TaC (tantalum carbide) (Fm-3m), V_Ta–Cl complex, Cl next to 5 Ta and 9 C, host C displaced off the lattice sites / PBEsol on rescaled r²SCAN geometries (remark: not checked against measurements; the small cell strains the interstitial, raising its energy) / Eb of interstitial Cl to the vacancy (no ZPE, Eb > 0 for attraction): 5.35 eV / zero-point-corrected vacancy binding energy E_bind of interstitial Cl (ZPE from r2SCAN, positive when binding is favorable): 5.35 eV
AlOs (Pm-3m), V_Al–Cl complex, Cl next to 4 Al and 3 Os, one Os atom moved from its own site to a site of Al / DFT (r2SCAN) (remark: not checked against measurements; the lone vacancy reconstructs, with one Os atom moved from its own site to a site of Al) / Eb of interstitial Cl to the vacancy (no ZPE, Eb > 0 for attraction): 4.55 eV / Eb of interstitial Cl to the vacancy (with ZPE, Eb > 0 for attraction): 4.59 eV
RuAl (Pm-3m), Cl trapped at a vacancy of Al, Cl next to 8 Ru and 6 Al / RPBE on rescaled r²SCAN geometries (remark: not checked against measurements; the lone vacancy reconstructs, with one Ru atom moved from its own site to a site of Al) / Eb of interstitial Cl to the vacancy (no ZPE, Eb > 0 for attraction): 3.94 eV / zero-point-corrected vacancy binding energy E_bind of interstitial Cl (ZPE from r2SCAN, positive when binding is favorable): 3.98 eV
TiN (Fm-3m), Cl trapped at a vacancy of N, Cl next to 6 Ti and 12 N / RPBE on rescaled r²SCAN geometries (remark: not checked against measurements; the small cell strains the interstitial, raising its energy) / Eb of interstitial Cl to the vacancy (no ZPE, Eb > 0 for attraction): 6.25 eV / zero-point-corrected vacancy binding energy E_bind of interstitial Cl (ZPE from r2SCAN, positive when binding is favorable): 6.25 eV